1. tetragonal Cd4S2SeTe (P4mm): rev-vdW-DF2 near-Fermi-level density of states (DOS, window half-width ≈ 0.2 eV) 0.146 states/eV per atom
2. HfZrS3Se (P3m1), -1% uniaxial strain along [0001]: PBE+D3(BJ) (remark: without LO-TO splitting) highest optical phonon frequency at Γ 332 cm^-1
3. orthorhombic Ag2NiSi2O6 (Fdd2): PBE+U net magnetization 0.2 μ_B/atom
4. Fe5Co2 (Fmmm): GGA-PBEsol ΔE_f 0.0 eV atom⁻¹